Calculated properties

Sr2CaSe3 [P-3m1] was studied in r2SCAN+rVV10 and r2SCAN, where its hole polaron mass equals 1.1 m_e.

CrCoNi [Imm2] was studied in r2SCAN with spin–orbit coupling, where its orbital moments (spins along [1 0 0.44], Cr) equals -0.001 μB, its orbital moments (spins along [1 0 0.44], Co) equals 0.068 μB, its orbital moments (spins along [1 0 0.44], Ni) equals 0.005 μB and its orbital moments (spins along b, Cr) equals -0.003 μB.

Within r2SCAN with spin–orbit coupling, ZrNiRu2B [P4/mmm] is found to have an orbital moments (spins along c, Zr) of -0.005 μB, an orbital moments (spins along c, Ni) of 0.012 μB, an orbital moments (spins along c, Ru) of 0.011 μB, an orbital moments (spins along a, Ni) of 0.006 μB and an orbital moments (spins along a, Ru) of 0.018 μB.

Substitutional tungsten on the tantalum site in SrTaF7 [P21/m] was studied in r2SCAN with HSE06 band edges (remark: Its formation energy is below zero at every Fermi level, so either the crystal takes up this defect in bulk, or a competing phase that would limit it isn't listed), where its zero phonon line (hole capture at charge 0) equals 4.86 eV, its relaxation energy (hole capture at charge 0) equals 1.36 eV, its mean phonon energy (hole capture at charge 0) equals 67 meV, its lower bound on the Huang Rhys factor (hole capture at charge 0) equals 20.3, its classical barrier to nonradiative capture (hole capture at charge 0) equals 2.26 eV and its emission peak if radiative (hole capture at charge 0) equals 3.50 eV.

Pnma Ca2Ge(100) on P213 RuSi(100) was studied in r2SCAN+rVV10 with HSE06 band edges, where its valence offset (film less substrate) equals -0.02 eV and its conduction offset (film less substrate) equals 0.03 eV.

Within r2SCAN shifted to the HSE06 gap, AgV2O6 [P-1] is found to have a refractive index at 589 nm of 1.67.

Within DFT (r2SCAN), LaAuZn2Ge [Imm2] is found to have a field gradient Vzz (Au) of 11.9 ×10²¹ V/m² and a field gradient's asymmetry (Au) of 0.99.

Within DFT (r2SCAN), Rb2KHgF5 [Immm] is found to have a field gradient Vzz (Hg) of 2.50 ×10²¹ V/m², a field gradient's asymmetry (Hg) of 0.75, a quadrupole coupling size (Hg) of 23.4 MHz and a highest NQR line (Hg) of 12.7 MHz.

FeGaAl [I4mm] was studied in r2SCAN with spin–orbit coupling, where its magnetic anisotropy constant equals 0.030 MJ/m³ and its magnetic anisotropy energy equals 0.0073 meV per magnetic atom.

Sr2Au3Ga4Al [P-4m2] was studied in DFT (r2SCAN), where its shear modulus equals 23.4 GPa, its Young's modulus equals 63.6 GPa and its universal anisotropy index equals 0.57.

Within r2SCAN+rVV10 with HSE06 band edges, Gd2O3 (110) with a BaSrTi2O6 (100) [perovskite (110)] overlayer (remark: 4f levels left out) is found to have a valence offset (film less substrate) of -0.18 eV and a conduction offset (film less substrate) of -2.27 eV.

Within HSE06 with spin–orbit coupling, holes in Li2Sb [P-62c] is found to have a Seebeck coefficient at 300 K (doping 1e+18 per cm³) of 2 μV/K, a Seebeck coefficient at 300 K (doping 1e+19 per cm³) of 2 μV/K and a Seebeck coefficient at 300 K (doping 1e+20 per cm³) of 3 μV/K.

Substitutional manganese on the yttrium site in yttrium carbodiimide [R-3c] was studied in r2SCAN with HSE06 band edges, where its transition level above valence band (+1/0) equals 1.40 eV and its transition level below conduction band (+1/0) equals 3.83 eV.

Ho3Pt2Ga9 [Immm] was studied in DFT (r2SCAN), where its field gradient Vzz (Pt) equals -1.24 ×10²¹ V/m² and its field gradient's asymmetry (Pt) equals 0.44.

Substitutional carbon on the nitrogen site in amorphous Si–N–O (36.4 at.% Si, 18.2 at.% N and 45.5 at.% O) (arithmetic mean over sites) was studied in hybrid DFT (HSE06) (remark: this method missed its lab check in oxides; a learned potential made the glass; HSE06 spreads holes too much in silica; only 3 of 6 sites gave a value; often inside a band), where its vertical level above valence band (charge 0 to +1) equals -0.65 eV and its vertical level below conduction band (charge 0 to +1) equals 6.22 eV.

Within DFT (r2SCAN), the 193Ir Mössbauer parameters of Cr3RhIr4 [I4/mmm] is found to have a quadrupole splitting (Ir) of 1.04 mm/s, a field gradient Vzz (Ir) of 6.48 ×10²¹ V/m² and a field gradient's asymmetry (Ir) of 0.48.

Within DFT (r2SCAN), Cu2SnS2 [Pm] is found to have a rms displacement at 298 K (S, a) of 0.145 Å, a rms displacement at 298 K (S, b) of 0.132 Å and a rms displacement at 298 K (S, c) of 0.124 Å.

Y10Ge3Sb3 [P-62m] was studied in DFT (r2SCAN), where its electrons outside the atoms per formula unit equals 0.46.

Within r2SCAN+rVV10, K3AuS2 [R-3c] is found to have a quadrupole coupling size (Au) of 810 MHz and a highest NQR line (Au) of 405 MHz.

Within DFT (r2SCAN), BaIrSn2 [Cmcm] is found to have a field gradient Vzz (Ir) of -10.1 ×10²¹ V/m² and a field gradient's asymmetry (Ir) of 0.96.

Ba3Lu2OsO9 [P-3m1] was studied in DFT (r2SCAN), where its field gradient Vzz (Lu) equals -0.16 ×10²¹ V/m², its highest NQR line (Lu) equals 2.86 MHz, its field gradient Vzz (Os) equals -3.56 ×10²¹ V/m² and its field gradient's asymmetry (Os) equals 0.00.

Within r2SCAN+rVV10 with HSE06 band edges, ScCl3 (0001) with a GeSb2Te4 (0001) overlayer (remark: this method missed its lab check) is found to have a conduction offset (film less substrate) of -0.65 eV.

Within DFT (r2SCAN), Hf8C3N2 [C2/m] is found to have a lowest plasmon of 18.88 eV and a width of hyperbolic range of 0.00 eV.

Within r2SCAN with spin–orbit coupling, CrPd5S [P4/mmm] is found to have an orbital moments (spins along c, Cr) of 0.031 μB and an orbital moments (spins along [110], Cr) of 0.028 μB.

Sc2AuSn [I4/mmm] was studied in DFT (r2SCAN), where its field gradient Vzz (Au) equals -18.8 ×10²¹ V/m², its field gradient's asymmetry (Au) equals 0.00, its quadrupole coupling size (Au) equals 248 MHz and its highest NQR line (Au) equals 124 MHz.

Within r2SCAN+rVV10, CoCrSe2 [Pmm2] is found to have a rms displacement along one axis at 0 K (Co) of 0.046 Å, a rms displacement along one axis at 0 K (Cr) of 0.045 Å and a rms displacement along one axis at 0 K (Se) of 0.044 Å.

K (110)/fluorite-type BaF2 (111) was studied in r2SCAN+rVV10 (remark: this method failed a lab check: a work of adhesion's change between two substrates), where its contact angle equals 54 degrees.

Within DFT (r2SCAN), ZrTaV4 [F-43m] is found to have an elastic constant (C44) of 17.6 GPa.

The 197Au Mössbauer parameters of BaPdAuGaSn [P4/nmm] was studied in DFT (r2SCAN), where its quadrupole splitting (Au) equals 0.42 mm/s, its field gradient Vzz (Au) equals 3.95 ×10²¹ V/m² and its field gradient's asymmetry (Au) equals 0.00.

Within r2SCAN with spin–orbit coupling, NbCo2Cu [P4/mmm] is found to have an orbital moments (spins along c, Co) of 0.036 μB and an orbital moments (spins along a, Co) of 0.037 μB.

Within r2SCAN+rVV10 shifted to the HSE06 gap, TlOsOCl4 [C2/m] is found to have an onset of direct absorption at 10 per μm of 1.37 eV and a direct absorption at 589 nm of 76 per μm.

Within r2SCAN+rVV10, a La3TaO7 (001)/GdGaO3 (001) junction is found to have an interface dipole of -1.15 eV.